Calculated properties

DFT-LDA run on trigonal Ga2BAs3 [P3m1], neutral native boron interstitial, 24-atom host supercell (remark: doubtful) finished: net spin moment of the cell = 0.137 μB, largest spin moment on one atom = 0.041 μB
AM05 run on trigonal LiScS2 [P3m1], arsenic substituting for sulfur (site 6 of 6), sublattice concentration 1/18 finished: net spin moment of the cell = 1 μB, largest spin moment on one atom = 0.623 μB